First-principles data

We ran DFT (r2SCAN) on YCo2Ir3 (Cmmm, #65) (remark: doubtful: it includes the strain energy of another functional's geometry) and found that its ΔE_mix vs. P6/mmm YCo5 and P6/mmm YIr5 is 85.23 meV atom⁻¹.
We ran DFT-PBEsol on YCoIr4 (Cmmm, #65) (remark: doubtful: the cell and its end members may not have kept one structure) and found that its ΔE_mix vs. P6/mmm YCo5 and P6/mmm YIr5 is -48.73 meV atom⁻¹.